Task: estimate the PBEsol on HSE06 geometries result for Ca on Hf's site next to N on O's site in monoclinic HfO2 in P21/c (charge +1, spin 1, on the O site with 3 Hf at a mean 2.08 Å, about C1 symmetry, nucleus: O with 4 Hf at 2.13 to 2.28 Å, 2.54 Å from the atom with the most spin).
Answer: isotropic ¹⁷O HFCC -2.12 MHz, ¹⁷O dipolar hyperfine coupling T (A∥ = a<sub>iso</sub> + 2T) -2.00 MHz, ¹⁷O quadrupolar coupling constant C<sub>Q</sub> -0.96 MHz and ∫(ρ↑ − ρ↓) dV over the atom's Voronoi cell 0.025 electrons

Task: estimate the DD-PBE0 on HSE06 geometries result for Ga on Hf's site next to a vacancy of O in HfZrO4 in Pc (polar orthorhombic phase, Hf and Zr in alternate (001) planes, charge -2, spin 1/2, on the O site with 2 Hf and 1 Zr at a mean 2.11 Å, about C1 symmetry, nucleus: O with 1 Hf at 2.02 Å and 2 Zr at 2.03 to 2.11 Å, 5.68 Å from the atom with the most spin).
Answer: isotropic ¹⁷O HFCC -11.6 MHz, ¹⁷O dipolar hyperfine coupling T (A∥ = a<sub>iso</sub> + 2T) -1.37 MHz, ¹⁷O quadrupolar coupling constant C<sub>Q</sub> -0.94 MHz and ∫(ρ↑ − ρ↓) dV over the atom's Voronoi cell 0.020 electrons

Q: What does DFT-HSE06 give for Sc on Zr's site next to Y on Zr's site in monoclinic ZrO2 in P21/c (charge -1, spin 1/2, about C1 symmetry, nucleus: O with 3 Zr at 2.06 to 2.18 Å, 2.68 Å from the atom with the most spin) (remark: this charge is never the stable one)?
A: The isotropic ¹⁷O HFCC is -9.48 MHz, the ¹⁷O dipolar hyperfine coupling T (A∥ = a<sub>iso</sub> + 2T) is -9.28 MHz, the ¹⁷O quadrupolar coupling constant C<sub>Q</sub> is 0.83 MHz, the asymmetry parameter of the electric-field-gradient (EFG) tensor is 0.80, the ∫(ρ↑ − ρ↓) dV over the atom's Voronoi cell is 0.053 electrons and the l = 0 projected spin population in the atom's PAW sphere is 0.002 electrons.

Task: estimate the DD-PBE0 on HSE06 geometries result for a N–Ca defect pair (N<sub>O</sub>–Ca<sub>Al</sub>) in alpha-Al<sub>2</sub>O<sub>3</sub> (charge -1, spin 1/2, about C1 symmetry, nucleus: O with 4 Al at 1.85 to 1.97 Å, 2.63 Å from the atom with the most spin).
Answer: isotropic ¹⁷O HFCC -11.6 MHz, ¹⁷O dipolar hyperfine coupling T (A∥ = a<sub>iso</sub> + 2T) -4.01 MHz, ¹⁷O quadrupolar coupling constant C<sub>Q</sub> 2.23 MHz and ∫(ρ↑ − ρ↓) dV over the atom's Voronoi cell 0.022 electrons

Q: What does r²SCAN on HSE06 geometries give for a P–B defect pair (P<sub>Si</sub>–B<sub>Si</sub>) in hafnon (HfSiO<sub>4</sub>) (charge +1, spin 1/2, about Cs symmetry, nucleus: O with 1 B at 1.62 Å and 2 Hf at 2.32 to 2.36 Å, with the most spin) (remark: in a test radical the isotropic part was over 25% off the all-electron value)?
A: The isotropic ¹⁷O HFCC is -95.5 MHz and the ¹⁷O dipolar hyperfine coupling T (A∥ = a<sub>iso</sub> + 2T) is -114 MHz.